Simulation summary

[G0W0 from r2SCAN, before the exciton] orthorhombic LaScO₃: computed band gap by G0W0, before the exciton = 6.98 eV
[r2SCAN] orthorhombic Sr₃LaAl₃TaO₁₂ (#38): shear modulus = 112 GPa, Young's modulus = 280 GPa
[r2SCAN] hexagonal Hf₅ZnSb₃ (#193): shear modulus = 74 GPa, Young's modulus = 187 GPa
[r2SCAN] KEr2CuSe4 (Cmcm), (001) surface: surface energy = 0.47 J/m²